Calculated properties

At the HSE06+D3 level, ordered Cd0.5Zn0.5Cl2 (space group P2/c) shows a formation energy of -1.31 eV per atom.

At the r2SCAN level, Zr3MnOs2 (space group P4/mmm) shows a formation energy of -0.41 eV per atom.

According to PBEsol, NiBi2 (space group Pbcm) has a formation energy of -0.02 eV per atom.

According to r2SCAN, ordered Rb0.5Na0.5FeO2 (space group I-4) has a formation energy of -1.73 eV per atom.

According to r2SCAN, K2C2 (potassium carbide) (space group Pnma) has a formation energy of 0.15 eV per atom.

At the r2SCAN level, KSn2P2 (space group P6_3/mmc) shows a formation energy of -0.31 eV per atom.

According to r2SCAN, MnSiP2 (space group I-42d) has a formation energy of -0.39 eV per atom.

At the r2SCAN level, SrCaTiO4 (space group P4/nmm) shows a formation energy of -3.34 eV per atom.

At the r2SCAN level, Mg2Ru (space group I4/mmm) shows a formation energy of 0.07 eV per atom.

According to r2SCAN, LiCuSe (space group P4/nmm) has a formation energy of -0.71 eV per atom.

According to PBEsol, Ti3AuN (space group Pm-3m) has a formation energy of -1.13 eV per atom.

According to r²SCAN+U, K2MoTcO6 (space group Fm-3m) has a formation energy of -2.02 eV per atom.